According to DFT (PBE), ordered AlAs<sub>0.5</sub>P<sub>0.5</sub> (P-4m2) (remark: doubtful) has a ⟨ε<sub>∞</sub>⟩ of 8.791 and a direction-averaged n(0) of 2.965.